Calculated properties

vdW-DF2 predicts that Mo4N6VZr (R3) has a density of states within about 0.4 eV of the Fermi level of 0.713 states/eV per atom.
PBEsol+DMFT gives Br4Hf3N4Ti (Pm) a largest lasting moment of a d shell in the paramagnet of 0.023 μB and a largest instantaneous moment of a d shell of 1.301 μB.
SCAN predicts that Pt3Ni3Ge2Si (P-62m) has a density of states within about 0.2 eV of the Fermi level of 0.268 states/eV per atom.
HSEsol predicts that BaGa2Pt3 (P6/mmm) has a computed band gap of 0.00 eV.